Ti4InSiC2 (P-6m2)
functional: r²SCAN
300 K lattice-scattering resistivity in the basal plane: 18.41 μΩ·cm
e-ph resistivity at 300 K (I ∥ c): 40.54 μΩ·cm
EPC constant λ: 0.276
electron mean free path at 300 K: 9.223 nm